Simulation summary

With r2SCAN, we obtain for an O atom (bonded to 3 Ga; 3.04 Å from the defect) at interstitial H (charge -1; as H on metal; nearest metals Ga at 1.5 Å, Ga at 2.4 Å, Ga at 3.1 Å, Ga at 3.2 Å and Ga at 3.3 Å) in Ga2O3 in the amorphous phase (remark: such values missed their lab check; a learned potential made the glass; usually not the lowest form at this charge) an oxygen-17 quadrupolar coupling C_Q of 5.59 MHz and an asymmetry ηQ of the quadrupole coupling tensor of 0.88.
With r²SCAN+rVV10, we obtain for the reaction AsH2C(CH3)3(g) → AsHC(CH3)3* + H* (dissociative adsorption; AsHC(CH3)3 goes to the Ga atom and H to the P atom) at the two atoms of one dimer (bare Ga and bare P) on clean GaP(001)-2×4 with mixed dimers (2.36 nm² cell) a ΔE_ZPE for the forward barrier from the adsorbed state of -0.10 eV, a ΔZPE‡ relative to the separated reactants of -0.08 eV, a zero-point energy correction to the adsorption energy before reaction of 0.02 eV and a ZPE(product) − ZPE(separated reactants) of 0.01 eV.
Calculations on the recoil ejection of Ti from the surface of initially clean TiN(100) with 11.2 O atoms added per nm² (out-of-plane outward kick to Ti, recoil energy 23.52 eV, surface bonds 1 Ti-N and 4 Ti-O, 0.42 Å below the highest atom, 0.71 nm² cell, T 0 K, one MD run) with r²SCAN molecular dynamics yield an outward z-displacement of Ti at time 5.61 fs of 0.54 Å, an outward z-displacement of Ti at time 11.52 fs of 1.08 Å, an outward z-displacement of Ti at time 16.82 fs of 1.52 Å, an outward z-displacement of Ti at time 24.06 fs of 2.05 Å, an outward z-displacement of Ti at time 32.76 fs of 2.58 Å and an outward z-displacement of Ti at time 41.44 fs of 3.02 Å.
Calculations on SiH2Br2 adsorbed on Si-terminated Mo5Si3(110) with detailed balance with unit sticking on r²SCAN+rVV10//rev-vdW-DF2 (remark: the same calculation in rev-vdW-DF2 missed its lab check on binding energies) yield a log10(k_des/s⁻¹) at 200 °C of 0.1, a log10(k_des/s⁻¹) at 300 °C of 3.0 and a log10(k_des/s⁻¹) at 400 °C of 5.0.